First-principles data

crystal; symmetry; case; theory; calculated ε(lowest unoccupied) − ε(highest occupied) [eV]
orthorhombic CsCuS; Cmcm, no. 63; Cl substituting for S (ClS), on 1 of 12 sublattice sites; r2SCAN+rVV10; 0.484
In7P6Sb; P1; neutral P vacancy (site 6 of 6), 28-atom cell; DFT (PBEsol); 0.000